orthorhombic CaNi2Fe(PO4)3 (space group Imma, #74)
functional: r²SCAN+U
3d-projected electron count per Ni site in the occupied bands: 8.2
occupied Ni 3d band center relative to the valence band maximum: -2.42 eV
3d-projected electron count per Fe site in the occupied bands: 5.6
occupied Fe 3d band center relative to the valence band maximum: -6.01 eV
3p-projected electron count per P site in the occupied bands: 1.0
occupied P 3p band center relative to the valence band maximum: -5.55 eV

tetragonal BaZn2GaSn (space group I4mm, #107)
functional: r²SCAN
main component Vzz of the EFG tensor at Sn: 4.76 ×10²¹ V/m²
(Vxx − Vyy)/Vzz at the Sn site: 0.00

monoclinic BaFeGe2 (space group C2/m, #12)
functional: r²SCAN
worst-axis resistivity scaling figure of merit ρ0 × λ: 65.8 ×10⁻¹⁶ Ω m²

tetragonal SiS2 (space group I-42d)
functional: r²SCAN shifted to the HSE06 gap
lowest photon energy with direct absorption coefficient α_dir ≥ 1 μm⁻¹: 4.49 eV
computed absorption edge offset above Eg: 0.29 eV
lowest photon energy with direct absorption coefficient α_dir ≥ 10 μm⁻¹: 4.92 eV
α at 589 nm (direct transitions only): 0.00 per μm
maximum theoretical PV efficiency for a 0.5-micrometer-thick absorber (direct absorption only): 0.0 %

triclinic TlAgUSe4 (space group P-1, #2)
functional: r²SCAN+rVV10
density of electronic states at εF: 0.16 per eV per atom

monoclinic Pb5HfTi4O15 (space group Cm, #8)
functional: r²SCAN
3d-projected electron count per Ti site in the occupied bands: 2.0
occupied Ti 3d band center relative to the valence band maximum: -3.59 eV
2p-projected electron count per O site in the occupied bands: 4.9
occupied O 2p band center relative to the valence band maximum: -2.80 eV

Tl3Pr2AcS6 (space group C2/m)
functional: r²SCAN+rVV10
⟨q_Bader⟩(Tl): 0.60 e
⟨q_Bader⟩(Pr): 1.95 e
⟨q_Bader⟩(Ac): 2.05 e
⟨q_Bader⟩(S): -1.29 e

rhombohedral La2Cu15Al2 (space group R-3m, #166)
functional: r²SCAN
cell volume per atom: 14 Å³ per atom